Formula & System & Functional & Minimum N–Mo separation [angstrom] & net atomic charge of the N solute from Bader analysis [e] & Grain boundary expansion relative to the clean boundary, measured along the boundary normal [angstrom] \\
\hline
N at the Σ11 (113)[1-10] symmetric tilt grain boundary in bcc Mo & interstitial, 3.04 solute atoms per nm² & r2SCAN & 2.09 & -1.53 & 0.04 \\